Computed values

crystal	symmetry	system	theory	result
BaCaZn	P4/mmm	Sr substituting for Ba, 12.5% Sr	PBEsol	density of states within about 0.4 eV of the Fermi level 0.913 states/eV per atom
Ga2Fe3	R-3m	-	PBEsol	lowest optical phonon at the zone centre (negative if imaginary) 85.02 cm⁻¹
AuAgK2S2	C2/m	-	TASK	mean electron mass 0.53 electron masses
BiSn3Cu4	Pmm2	antimony atom occupying a tin lattice site (site 3 of 3), 8.33% Sb substitution	PBEsol	density of states within about 0.4 eV of the Fermi level 0.360 states/eV per atom
Cu2Co4Nb3Ti	Amm2	-	r2SCAN	density of states within about 0.4 eV of the Fermi level 0.799 states/eV per atom
Li2MgMnF6	R3	-	HSE06	calculated widest gap near the Fermi level 5.940 eV; calculated gap between filled and empty levels 5.940 eV; largest spin moment on one atom 4.428 μB
AuRu2Sc3	P4/mmm	-	optB88-vdW	density of states within about 0.2 eV of the Fermi level 0.415 states/eV per atom
Pt8Ge(110) surface	I4/mmm	11.7 Å thick film	HSE06	density of states within about 0.2 eV of the Fermi level 0.756 states/eV per atom